Within r²SCAN, Mg2ZnO3 in P-3m1, no. 164 is found to have a formation energy of -2.49 eV per atom. Within r²SCAN, Y4CoSe3 in P2/c is found to have a formation energy of -1.55 eV per atom. LaAlGe in I4_1md, no. 109 was studied in r²SCAN, where its formation energy equals -0.80 eV per atom. SrAl2Sb2O7 in R32, no. 155 was studied in r²SCAN, where its formation energy equals -2.53 eV per atom. Y2Zn2Te in R-3m, no. 166 was studied in r²SCAN, where its formation energy equals -0.90 eV per atom. ReB2-type MnB2 in P6_3/mmc, no. 194 (NSP calculation) was studied in r²SCAN, where its formation energy equals -0.23 eV per atom. When MnB2 (P6/mmm) is measured, the formation enthalpy is -94.2 kJ/mol, or -0.325 eV/atom (298 K). Within GGA-PBEsol, Sc4PdPt2 in I4/mmm, no. 139 is found to have a formation energy of -0.94 eV per atom. Sc5In2Si in I4/mcm, no. 140 was studied in r²SCAN, where its formation energy equals -0.57 eV per atom.